DFT results

Crystal  Case  Theory  ⟨d(P–Si)⟩ over 4 Si neighbors of the defect P [Å]
4H-SiC  Cl–P complex (Cl_{C}–P_{C}), 4H host, defect with charge 0 and Cs point-group symmetry  PBEsol at r2SCAN's lattice  2.126